[r2SCAN0] monoclinic Hf2TiO6 (space group P2_1/c): ΔEf = -3.69 eV/atom